DFT results

Compound; Space group; Case; Functional; Remark; Result
AuBr6Cs2Mn (1 0 0); I4/mmm, #139; 15.4 Å slab; DFT-PBEsol; -; conduction band minimum below the vacuum level 5.11 eV
AgAl (0 0 1); Fd-3m, #227; 8.0 Å slab; DFT-HSE06; -; density of states within about 0.2 eV of the Fermi energy 0.362 states/eV per atom
Cd2S3Te3Zn4; P3m1, #156; neutral V(Te) (site 3 of 3), supercell size: 48 atoms, reference: pure elements; vdW-DF3-opt2; doubtful: it includes the strain energy of another functional's geometry; formation enthalpy 2.94 eV
Cu3Al5; C2/m; (100) surface, 13.9 Å film; MS-PBEl; doubtful; density of states within about 0.2 eV of the Fermi energy 0.348 states/eV per atom
AlCo2Si2; P-3m1, #164; Ti(Al), substituted fraction x = 1/6; r2SCAN+SOC; -; density of states within about 0.4 eV of the Fermi energy 0.314 states/eV per atom
BNbPt; Cmcm, #63; P(B), substituted fraction x = 1/10; DFT-PBEsol; -; density of states within about 0.4 eV of the Fermi energy 0.412 states/eV per atom
AgBiMg (0 0 1); P4/nmm, #129; 13.7 Å slab; DFT-HSE06; doubtful: it includes the strain energy of another functional's geometry; surface formation energy 0.30 J/m²
CaY3; P-6m2; (11-20) surface, 7.2 Å film; DFT-HSE06; -; density of states within about 0.2 eV of the Fermi energy 1.234 states/eV per atom
AlCr2Mn3; P4/mmm, #123; vanadium-for-Cr substitution, substituted fraction x = 1/8; DFT-PBEsol; -; density of states within about 0.4 eV of the Fermi energy 0.801 states/eV per atom
Y2PdSe; R-3m; (11-20) surface, 5.9 Å film; DFT-r2SCAN; -; E_vac − EF 3.05 eV
fluorite-type PtSn2; -; vanadium-for-Sn substitution, substituted fraction x = 1/16; PBEsol+SOC; -; "density of states within about 0.4 eV of the Fermi energy 0.442 states/eV per atom; net spin magnetisation per cell 2.032 Bohr magnetons; max. atomic spin moment ms 2.021 Bohr magnetons; largest single-atom μ_orb (magnitude) 0.028 Bohr magnetons"
D019 Ir3W; -; Fe(W), substituted fraction x = 1/6; DFT-r2SCAN; -; "density of states within about 0.4 eV of the Fermi energy 0.482 states/eV per atom; near-EF spin polarization -0.37 %; net spin magnetisation per cell 4.704 Bohr magnetons; max. atomic spin moment ms 3.510 Bohr magnetons"
InAl2NAs2; Cm; (010) surface, 3.7 Å film; DFT-HSE06; -; calculated band-gap energy 2.46 eV
CdGaSbTe (11-20); R3m, #160; 6.6 Å slab; DFT-PBEsol; -; conduction band minimum below the vacuum level 4.45 eV
Hf3N8Y5; R-3m, #166; neutral Hf(i), supercell of 32 atoms; DFT-PBEsol; -; density of states within about 0.4 eV of the Fermi energy 0.236 states/eV per atom
Al7Co2GaIr4Rh2; C2/m, #12; closely spaced dopants; HISS; doubtful: it includes the strain energy of another functional's geometry; pair interaction energy (negative = attractive) -0.002 eV